| compound | symmetry | method | elastic constant C44 [GPa] | Poisson's ratio (Hill average) | longitudinal speed of sound in a polycrystal [km/s] | transverse speed of sound in a polycrystal [km/s] | elastic Debye temperature [K] |
|---|---|---|---|---|---|---|---|
| tetragonal Cd4SnTe5 | #139 | MACE-MPA-0 (machine-learned potential) | 16.27 | 0.301 | 3.154 | 1.681 | 180.7 |